LiDyO2 (Pnma); HSE06 (remark: 4f moments left out); net magnetic moment 0.0 μB/atom
GdCoF6 (R-3); r²SCAN; net magnetic moment 0.9 μB/atom
Na2HgSnS4 (Pc); r²SCAN; net magnetic moment 0.0 μB/atom
SrAg2Br4 (C2/m); HSEsol; net magnetic moment 0.0 μB/atom
strontium fluoroberyllate (I4_1/amd); r²SCAN; net magnetic moment 0.0 μB/atom
Mn2CrO6 (C2/m); r²SCAN+rVV10; net magnetic moment 0.2 μB/atom
GdNiSb (P6_3/mmc); PBE; net magnetic moment 2.4 μB/atom
ordered RbBr0.5Cl0.5 (R-3m); PBE; net magnetic moment 0.0 μB/atom
Li7Zn6Pb3 (P-43m); r²SCAN; net magnetic moment 0.0 μB/atom
B19 TiAu; r²SCAN; net magnetic moment 0.0 μB/atom
PtAu (R3m); r²SCAN; net magnetic moment 0.1 μB/atom
Sr5Y2Mn2O10 (R-3m); r²SCAN+U; net magnetic moment 0.0 μB/atom